Calculated properties

formula & space group & case & method & remark & energy ħω_pl of the lowest plasma resonance (highest-conductivity or mean polarisation) [eV] \\
\hline
Al$_3$Mg$_5$Pd & P$\bar{6}$2m & - & r2SCAN, for the best-conducting or the mean polarisation & - & 13.28 \\
Cu$_2$KSe$_2$ & I4/mmm & - & r2SCAN+rVV10, for the best-conducting or the mean polarisation & - & 1.56 \\
ZrSiSe & P4/nmm & wavelength: 633, thickness: 10 & PBEsol, for the best-conducting or the mean polarisation & - & 19.32 \\
iridium(VI) oxide & Cmcm & - & r2SCAN, for the best-conducting or the mean polarisation & - & 3.47 \\
CaCd$_2$Pd & Pnma & - & r2SCAN, for the best-conducting or the mean polarisation & - & 8.43 \\
Ca$_2$In$_5$Si & P4/mmm & - & r2SCAN, for the best-conducting or the mean polarisation & - & 12.06 \\
cubic silicon diphosphide & - & - & r2SCAN, for the best-conducting or the mean polarisation & - & 0.64 \\
B$_2$BaOs$_2$ & I4/mmm & wavelength: 633, thickness: 10 & PBEsol, for the best-conducting or the mean polarisation & above a zero of ε1 at 1.24 eV that is too damped to count & 12.43 \\